InScO3 [R3c, No. 161], substitutional Ga on the In site (Ga_In), 1 out of 8 by GGA-PBEsol → energy of substitution -0.45 eV
alpha-lithium nitride, substitutional Se on the N site (Se_N), (0001)-oriented, in-plane biaxial strain of +1%, 1 of 8 sites doped by GGA-PBE → energy of substitution -0.46 eV
rutile-type zirconium oxide, substitutional Y on the Zr site (Y_Zr), 1 out of 8 by PET-OMAD-S (machine-learned potential) → energy of substitution 2.23 eV
sanmartinite (zinc tungstate), substitutional Cu on the Zn site (Cu_Zn), 1 out of 4 by GGA-PBEsol (remark: doubtful: it includes the strain energy of another functional's geometry) → energy of substitution 2.38 eV
Al2GaIn2P5 [Cm, No. 8], substitutional Si on the P site (Si_P) (site 3 of 5), 1 out of 15 by MACE-MPA-0 (machine-learned potential) → energy of substitution 1.20 eV
MoWO6 [P4mm, No. 99], substitutional Nb on the Mo site (Nb_Mo), 1 out of 4 by WC (remark: doubtful: it includes the strain energy of another functional's geometry) → energy of substitution -0.88 eV
Al2Zn [P-3m1, No. 164], substitutional In on the Al site (In_Al) (next to 12 Al), 1 out of 16 by PBE+D3 (remark: doubtful: it includes the strain energy of another functional's geometry) → energy of substitution 0.82 eV
AlInSb2 [P3m1, No. 156], substitutional P on the Sb site (P_Sb) (site 3 of 6), 1 out of 18 by r²SCAN (remark: doubtful: it includes the strain energy of another functional's geometry) → energy of substitution -0.24 eV
AuKC2N2 [R-3, No. 148], substitutional Ba on the K site (Ba_K) (site 1 of 2), 1 out of 6 by GGA-PBE → energy of substitution -0.24 eV
C15 Fe2Lu, substitutional Ni on the Fe site (Ni_Fe), 1 out of 16 by PET-OMat-S (machine-learned potential) → energy of substitution -0.40 eV
BiIn2Au3Pd6 [Fmmm, No. 69], substitutional Cd on the Au site (Cd_Au) (next to 4 Bi and 8 Pd), 1 out of 6 by SevenNet-l3i5 (machine-learned potential) → energy of substitution -0.13 eV
rock-salt cadmium(II) oxide, substitutional Cl on the O site (Cl_O), 1 out of 16 by PBE+D3(BJ) (remark: doubtful: it includes the strain energy of another functional's geometry) → energy of substitution 1.35 eV
ScGa2AlO6 [R3], Zn substituting for Ga (site 2 of 2), 1 in 8 by PET-OMat-S (machine-learned potential) → energy of substitution 2.16 eV
NbTaO5 [P2/m, No. 10], substitutional P on the O site (P_O) (site 2 of 6), 1 out of 20 by r²SCAN (remark: doubtful: it includes the strain energy of another functional's geometry) → energy of substitution 5.21 eV
VNbIr2O8 [Pmmm, No. 47], substitutional F on the O site (F_O) (next to 1 Ir and 2 Nb), 1 out of 16 by GGA-PBEsol → energy of substitution 0.33 eV
MgCaF4 [I41md, No. 109], substitutional Cu on the Ca site (Cu_Ca), 1 out of 4 by MACE-MPA-0 (machine-learned potential) → energy of substitution 7.26 eV
ZnCdSe2 [P3m1, No. 156], substitutional Te on the Se site (Te_Se) (next to 3 Cd and 1 Zn), 1 out of 16 by PET-OMat-S (machine-learned potential) → energy of substitution 0.65 eV
W3MoTe8 [Pmm2], Br substituting for Te (site 3 of 4), 1 in 16 by PET-MAD-S 1.6+D3(BJ) (machine-learned potential) → energy of substitution 0.03 eV
Si2GeSn [R3m], Bi substituting for Sn, 1 in 7 by GGA-PBE → energy of substitution 0.94 eV
delafossite LuAgO2 [R-3m], Pb substituting for Ag, 1 in 7 by r²SCAN (remark: doubtful: it includes the strain energy of another functional's geometry) → energy of substitution 0.60 eV
Ge5SiN8 [Pm, No. 6], substitutional Se on the N site (Se_N) (site 2 of 8), 1 out of 16 by PET-OMat-S+D3(BJ) (machine-learned potential) → energy of substitution 3.19 eV
tellurium [C2, No. 5], As on a lattice site (As_Te) (site 2 of 2), (11-20)-oriented, in-plane biaxial strain of +1.5%, 1 of 24 sites doped by GGA-PBEsol (remark: doubtful: it includes the strain energy of another functional's geometry) → energy of substitution 0.52 eV
Al2GaIn2As5 [Cm, No. 8], substitutional Si on the As site (Si_As) (next to 1 Al and 3 In), 1 out of 15 by revPBE (remark: doubtful: it includes the strain energy of another functional's geometry) → energy of substitution 1.54 eV
TiSiC2 [P3m1], P substituting for C (next to 1 Si and 3 Ti), under -1.5% of biaxial strain in the (0001) plane (on the ordered crystal's own axes), 1 in 16 by SevenNet-l3i5 (machine-learned potential) → energy of substitution 0.95 eV
MoTaS4 [P-6m2, No. 187], substitutional Nb on the Mo site (Nb_Mo), (0001)-oriented, in-plane biaxial strain of -1.2%, 1 of 4 sites doped by PBE+D3(BJ) → energy of substitution -0.42 eV
In2AgNa3 [Fd-3m, No. 227], substitutional Mg on the Ag site (Mg_Ag), 1 out of 4 by PET-OMat-S (machine-learned potential) → energy of substitution 0.04 eV
Mo4TaSc [F-43m, No. 216], substitutional Pb on the Ta site (Pb_Ta), 1 out of 4 by MACE-MPA-0 (machine-learned potential) → energy of substitution 1.16 eV
PtRhO4 [P3m1, No. 156], substitutional N on the O site (N_O) (site 2 of 4), 1 out of 16 by SevenNet-l3i5 (machine-learned potential) (remark: doubtful: it includes the strain energy of another functional's geometry) → energy of substitution 2.97 eV
SnGe [P63mc, No. 186], substitutional Ga on the Sn site (Ga_Sn), 1 out of 18 by DFT-LDA (remark: doubtful: it includes the strain energy of another functional's geometry) → energy of substitution -0.07 eV
NbZr3Hf2N6 [P2/m, No. 10], substitutional O on the N site (O_N) (next to 1 Hf, 1 Nb and 4 Zr), 1 out of 12 by SevenNet-l3i5 (machine-learned potential) → energy of substitution -1.19 eV
silicon dioxide [P6322, No. 182], substitutional S on the O site (S_O) (site 2 of 2), 1 out of 24 by PW91 (remark: doubtful: it includes the strain energy of another functional's geometry) → energy of substitution 4.45 eV
Ga3Ta2 [P4/m, No. 83], substitutional Hg on the Ga site (Hg_Ga) (next to 4 Ga and 8 Ta), 1 out of 18 by PET-OMAD-S (machine-learned potential) → energy of substitution 0.77 eV